P3121 GaPO4(10-12)/R-3m BaGeF6(01-12) / r²SCAN+rVV10 with HSE06 band edges / valence offset (film less substrate) 0.801 eV / conduction offset (film less substrate) -1.04 eV